1. cubic V (vanadium) in Im-3m, under uniaxial tension along [100], all other stress components relaxed: DFT-r2SCAN (remark: past the first instability in r2SCAN) lateral strain ε_lat parallel to [010] at 20% axial extension -6.1 %